[r²SCAN] LuAgAl (space group P-62m): mass per unit volume = 8.50 g/cm³, energy of cohesion = 4.01 eV atom⁻¹, D(E_F) = 0.529 per eV per atom
[r²SCAN] MnGaB (space group Cmmm): mass per unit volume = 6.46 g/cm³, D(E_F) = 0.26 per eV per atom
[r²SCAN] KCu2Mo2Cl9 (space group P-6): mass per unit volume = 3.10 g/cm³, E_compound − E_competing phases = 23 meV/atom, energy of cohesion = 3.43 eV atom⁻¹
[PBE+U] Mg2NiFeO4 (space group Cc): mass per unit volume = 4.79 g/cm³
[r²SCAN] Ni3Ga2Se2 (space group R-3m): mass per unit volume = 7.36 g/cm³, E_compound − E_competing phases = 198 meV/atom, energy of cohesion = 3.80 eV atom⁻¹, D(E_F) = 0.40 per eV per atom
[PBE] K3Au3Sb2 (space group R-3m): mass per unit volume = 6.21 g/cm³, E_compound − E_competing phases = -61 meV/atom, energy of cohesion = 2.61 eV atom⁻¹
[r²SCAN] LiOsO3 (space group Pnna): mass per unit volume = 7.68 g/cm³, E_compound − E_competing phases = 20 meV/atom, energy of cohesion = 5.14 eV atom⁻¹
[r2SCAN+rVV10] cubic CdO2: mass per unit volume = 6.47 g/cm³, E_compound − E_competing phases = 176 meV/atom, energy of cohesion = 3.06 eV atom⁻¹
[r²SCAN] Cu3FeF6 (space group P-31m): mass per unit volume = 4.63 g/cm³, energy of cohesion = 3.88 eV atom⁻¹
[r²SCAN] Sc2HgAl (space group Fm-3m): mass per unit volume = 6.40 g/cm³, E_compound − E_competing phases = 43 meV/atom, energy of cohesion = 3.47 eV atom⁻¹, D(E_F) = 0.78 per eV per atom
[r²SCAN] PrOs2Si2 (space group I4/mmm): mass per unit volume = 10.92 g/cm³, E_compound − E_competing phases = -94 meV/atom, D(E_F) = 0.45 per eV per atom
[r2SCAN+rVV10] Cs2RbInCl6 (space group R3): mass per unit volume = 3.22 g/cm³, E_compound − E_competing phases = 51 meV/atom, energy of cohesion = 3.30 eV atom⁻¹
[r²SCAN] BaBi2O6 (space group P-31m): mass per unit volume = 6.87 g/cm³, E_compound − E_competing phases = -10 meV/atom, energy of cohesion = 4.12 eV atom⁻¹
[PBE] Hf2Ir2Bi (space group P4/mbm): mass per unit volume = 15.86 g/cm³, E_compound − E_competing phases = 125 meV/atom, energy of cohesion = 6.64 eV atom⁻¹, D(E_F) = 0.44 per eV per atom
[r²SCAN] Li3MnH5 (space group P4/mbm): mass per unit volume = 1.84 g/cm³, E_compound − E_competing phases = 66 meV/atom, energy of cohesion = 2.44 eV atom⁻¹, D(E_F) = 0.16 per eV per atom
[r²SCAN] YPtGe (space group Amm2): mass per unit volume = 9.47 g/cm³, E_compound − E_competing phases = 86 meV/atom, energy of cohesion = 5.71 eV atom⁻¹, D(E_F) = 0.67 per eV per atom